DFT-PBEsol gives B5P2As2Sb (space group #160) a transverse speed of sound in a polycrystal of 5.139 km/s and an elastic Debye temperature of 705.2 K. DFT-PBEsol gives Ra4Sr2Se5S (space group C2/m) a transverse speed of sound in a polycrystal of 1.948 km/s and an elastic Debye temperature of 197.1 K. SevenNet-0 (machine-learned potential) gives Ba4Sr2ZrO8 (space group I4/mmm) a transverse speed of sound in a polycrystal of 2.691 km/s and an elastic Debye temperature of 327.8 K. DFT-PBEsol predicts that ScSb2Se4Br (space group #12) has a transverse speed of sound in a polycrystal of 1.657 km/s and an elastic Debye temperature of 185.7 K. MEAM (force field) predicts that CrCo3Ni (space group Cm) has a transverse speed of sound in a polycrystal of 2.777 km/s and an elastic Debye temperature of 416.3 K. DFT-PBEsol gives Mg6TeS5 (space group #157) a transverse speed of sound in a polycrystal of 2.552 km/s and an elastic Debye temperature of 296.5 K. DFT-r2SCAN predicts that Zn2Sn2BiP2As (space group #5) has a transverse speed of sound in a polycrystal of 2.406 km/s and an elastic Debye temperature of 269.4 K. PET-OMat-S (machine-learned potential) gives CdHg3TeSe3 (space group #8) a transverse speed of sound in a polycrystal of 1.432 km/s and an elastic Debye temperature of 150.6 K. DFT-PBEsol predicts that zinc mercury selenide (ZnHgSe2) (space group #8) has a transverse speed of sound in a polycrystal of 1.666 km/s and an elastic Debye temperature of 189.6 K. PET-OMAD-S (machine-learned potential) gives VCr3 (space group Fm-3m) a transverse speed of sound in a polycrystal of 3.088 km/s and an elastic Debye temperature of 458.8 K. DFT-HSE06 gives yttrium nickel silicide (Y2NiSi) (space group #38) a transverse speed of sound in a polycrystal of 2.826 km/s and an elastic Debye temperature of 337.7 K. PET-OMat-S+D3(BJ) (machine-learned potential) gives Ca2Mg4SSe5 (space group P-1) a transverse speed of sound in a polycrystal of 3.251 km/s and an elastic Debye temperature of 386.5 K. DFT-HSE06 predicts that HfTi2O (space group Cmmm) has a transverse speed of sound in a polycrystal of 3.724 km/s and an elastic Debye temperature of 503.5 K. Stillinger-Weber (force field) gives Zn2Cd3S3Te2 (space group C2) a transverse speed of sound in a polycrystal of 2.385 km/s and an elastic Debye temperature of 267.6 K. PET-MAD-S 1.6+D3(BJ) (machine-learned potential) gives Cu4Zn2Sn2Se7S (space group #1) a transverse speed of sound in a polycrystal of 2.080 km/s and an elastic Debye temperature of 246.6 K. DFT-PBEsol predicts that strontium tungsten oxide (SrWO4) (space group #13) has a transverse speed of sound in a polycrystal of 2.420 km/s and an elastic Debye temperature of 335.2 K. rVV10 predicts that Lu3ScC2F4 (space group #8) has a transverse speed of sound in a polycrystal of 2.204 km/s and an elastic Debye temperature of 297.4 K. DFT-PBEsol predicts that Cu2Al2Se3Te (space group #5) has a transverse speed of sound in a polycrystal of 2.378 km/s and an elastic Debye temperature of 280.5 K. DFT-PBEsol gives Cd2Zn2STeSe2 (space group #38) a transverse speed of sound in a polycrystal of 1.935 km/s and an elastic Debye temperature of 219.3 K. DFT-PBEsol predicts that HfSn2GeO8 (space group #12) has a transverse speed of sound in a polycrystal of 3.655 km/s and an elastic Debye temperature of 537.6 K. DFT-PBEsol gives BaSrZnB2O6 (space group #8) a transverse speed of sound in a polycrystal of 2.745 km/s and an elastic Debye temperature of 400.2 K. DFT-PBEsol gives rubidium gold copper telluride (Rb2AuCuTe2) (space group #12) a transverse speed of sound in a polycrystal of 0.907 km/s and an elastic Debye temperature of 90.52 K. PET-OMat-S (machine-learned potential) gives Tl3In2P3S3 (space group #25) a transverse speed of sound in a polycrystal of 1.597 km/s and an elastic Debye temperature of 172.6 K. MACE-MPA-0 (machine-learned potential) predicts that VFe2Ni9 intermetallic (space group #71) has a transverse speed of sound in a polycrystal of 3.370 km/s and an elastic Debye temperature of 500.0 K. As measured, FeTi (CsCl type, Pm-3m) has a Debye temperature of 529 K (Mossbauer lattice temperature from 78-295 K slope, bare Fe atom mass assumed, 57Fe Mossbauer recoil-free fraction). DFT-r2SCAN predicts that FeTi intermetallic (space group #166) has a transverse speed of sound in a polycrystal of 4.107 km/s and an elastic Debye temperature of 583.0 K. optPBE-vdW predicts that cesium magnesium silver telluride (CsMgAgTe2) (space group #67) has a transverse speed of sound in a polycrystal of 1.242 km/s and an elastic Debye temperature of 123.9 K. PET-OMAD-S (machine-learned potential) gives Ca6Mg3Ag2Au intermetallic (space group #65) a transverse speed of sound in a polycrystal of 2.103 km/s and an elastic Debye temperature of 233.6 K. DFT-r2SCAN gives MnFe2Pd3 intermetallic (space group #123) (remark: not the ground state) a transverse speed of sound in a polycrystal of 2.639 km/s and an elastic Debye temperature of 363.9 K. MACE-MPA-0 (machine-learned potential) gives Na2InSbI5Br (space group #1) a transverse speed of sound in a polycrystal of 1.039 km/s and an elastic Debye temperature of 100.2 K. PET-OMAD-S (machine-learned potential) gives Zr3Pd4Bi3As (space group I222) a transverse speed of sound in a polycrystal of 1.880 km/s and an elastic Debye temperature of 222.0 K. PET-OMat-S (machine-learned potential) gives NiCuAg3 (space group Cm) a transverse speed of sound in a polycrystal of 1.382 km/s and an elastic Debye temperature of 188.7 K. DFT-PBEsol gives CoPdAg2In intermetallic (space group #156) a transverse speed of sound in a polycrystal of 1.418 km/s and an elastic Debye temperature of 184.6 K.